DFT results

DFT (LDA) predicts that the (10-10) face of Al3 Ge2 Mg3 Zn1 in P-62m (t_film = 17.5 Å) has a work function of 3.68 eV.

DFT (LDA) predicts that PdAl2 in Fm-3m (remark: doubtful: it includes the strain energy of another functional's geometry) has an energy of formation of -0.65 eV per atom.

DFT-r2SCAN predicts that the (110) surface of Mn2FeAl3 in P4/mmm (6.0 Å film) has a density of states within about 0.2 eV of the Fermi level of 0.506 states/eV per atom, a spin polarisation near the Fermi level of -35.74 % and a largest spin moment on one atom of 3.471 μB.

r²SCAN+SOC predicts that a neutral sulfur monovacancy in P3 S1 Zr4 in R-3m (vs. pure elements, 32 atoms/cell) (remark: doubtful: it includes the strain energy of another functional's geometry) has a defect formation energy of 3.21 eV.